{"formula": "TS2 for Hf–O bond cleavage of Hf(OSiH3)2(OH)–OSiH3 by HF in water, a cluster model of hafnium silicate", "case": "3 further explicit waters, etchant at 1 mol/L, a path on which the metal first binds the new group; at this point: 3 H transfers", "xc": "ωB97M-V/SMD//B3LYP-D4", "Hf-O Wiberg bond order (bond to the leaving group)": 0.52, "intrinsic atomic orbital charge on the central Hf [e]": 1.72, "intrinsic atomic orbital charge on the leaving O [e]": -0.97}